Simulation summary

We ran transition-state theory with Eckart tunneling on ωB97M-V//ωB97X-D3(BJ) on the gas-phase protolysis WO(NH2)2F2 + NH3 → WO(NH2)3F + HF (remark: this method missed its lab check on rates) and found that its log10(k∞/cm³ molecule⁻¹ s⁻¹) at 100 °C is -19.4, its log10(k∞/cm³ molecule⁻¹ s⁻¹) at 200 °C is -18.2, its log10(k∞/cm³ molecule⁻¹ s⁻¹) at 300 °C is -17.3 and its log10(k∞/cm³ molecule⁻¹ s⁻¹) at 400 °C is -16.7.
We ran transition-state theory with Eckart tunneling on r2SCAN-D4//ωB97X-D3(BJ) on the gas-phase abstraction MoH2(EtCp)2 + NH2 → MoH(EtCp)2 + NH3 (remark: not checked against measurements; overstated, as the saddle lies below the reactants) and found that its log10(k∞/cm³ molecule⁻¹ s⁻¹) at 100 °C is -11.3, its log10(k∞/cm³ molecule⁻¹ s⁻¹) at 200 °C is -11.7, its log10(k∞/cm³ molecule⁻¹ s⁻¹) at 300 °C is -11.9 and its log10(k∞/cm³ molecule⁻¹ s⁻¹) at 400 °C is -12.1.